Calculated properties

1. amorphous InGaZnO4 (cooled at 270 K/ps), O atom (bonded to 3 In and 1 Ga; 3.59 Å from the defect) at an O vacancy (charge 0; the missing O was bonded to 2 In and 1 Ga; nearest metals Ga at 1.7 Å, In at 2.0 Å, In at 2.5 Å, Zn at 2.9 Å and In at 3.0 Å): r2SCAN meta-GGA (remark: not checked against measurements; a learned potential made the glass; with the core hole its sign may differ) initial-state contribution to the O 1s binding energy shift from the average over O atoms in the defect-free film 0.52 eV, initial-state O 1s core-level binding energy shift relative to the same atom in the defect-free structure 0.12 eV